Task: estimate the r2SCAN+rVV10 with HSE06 band edges result for a Te-on-S antisite (Te_S) in Ag₂GeSTe₂ (space group Cmc2₁) (in the growth limit that most favours this defect) (remark: Its formation energy is below zero at every Fermi level, so either the crystal takes up this defect in bulk, or a competing phase that would limit it isn't listed).
Answer: formation energy with Fermi level in mid gap -0.11 eV

Task: estimate the HSE06 hybrid DFT result for F hopping between interstitial positions in β-Ga₂O₃ (1+ charge state) (remark: The lowest form's or the saddle's largest moves, in the smaller cell and then in HSE06, add up to over 0.8 Å, so HSE06's value is less sure; At the highest saddle the closed shell isn't the lowest electronic state; In earlier runs, with structures that HSE06 relaxed itself, its barrier was 1.94 eV, so r2SCAN's may not suit this or the later methods; this method missed its lab check).
Answer: migration barrier (along [0 1 0]) 1.48 eV